r²SCAN gives Mg6Rh4Pt2Al (I4/mmm) a cell volume per atom of 15.1 A^3/atom.
Experimentally, NbS2 (R3m) has a density of 4.4 g/cm³ (rhombohedral, 298 K). optB86b-vdW gives 3R-NbS2 (R3m) a D_calc of 4.50 g/cm3, an energy above the lowest-energy combination of other phases of 6 meV per atom and a Fermi-level density of states of 0.93 per eV per atom.
r²SCAN predicts that AcPt2Pb2 (P4/nmm) has a D_calc of 13.53 g/cm3, an energy above the lowest-energy combination of other phases of 37 meV per atom, a cohesive energy (E_coh) of 4.79 eV/atom and a Fermi-level density of states of 0.61 per eV per atom.
GGA-PBE predicts that Cu3Sb4S8 (Pm) has a magnetization M of 0.00 Bohr magnetons per atom.